Calculated properties

DFT (r2SCAN) run on N on O's site in amorphous InGaZnO4 of low density (5.24 g/cm³), at an O site originally bonded to Ga at 1.80 Å, Ga at 1.87 Å, Zn at 1.95 Å (remark: a learned potential made the glass; not checked against measurements, and a related check on crystals missed; a single hole may be bound too weakly; one site in one model; the holes would rather be in the valence band) finished: transition level below conduction band (+1/0) = 1.37 eV, transition level above valence band (+1/0) = -0.13 eV